First-principles data

TlAgS (Pnma) by r2SCAN meta-GGA -> magnetic moment 0.00 μB per atom
Al5Rh3O12 (R3), interstitial Li by the study of a defect (r2SCAN, against HSE06's band edges) -> defect's formation energy in mid-gap, under the growth that favours it 2.14 eV, interstitial's formation energy in mid-gap, from its element -1.01 eV
CoIrGe₂ (Pmn2₁, no. 31) by r2SCAN meta-GGA -> computed band gap 0.00 eV
Li₆BaCa₃P₂N₈ (P2₁/c, no. 14) by r2SCAN meta-GGA -> shear modulus 50 GPa, Young's modulus 122 GPa
KHf₂S₄ (Pmmn, no. 59) by r2SCAN meta-GGA -> shear modulus 23 GPa, Young's modulus 59 GPa
Sr₈MgGe₄Ta₃O₂₄ (Pm3̄m, no. 221) by r2SCAN meta-GGA (remark: the magnetic order is undecided) -> magnetic moment 0.03 μB per atom
NiCoN (P4/mmm, no. 123) by r2SCAN meta-GGA -> volume 9.3 Å³ per atom
Bi₂Ge₃O₉ (P6₃/m, no. 176) by r2SCAN meta-GGA -> shear modulus 35 GPa, Young's modulus 85 GPa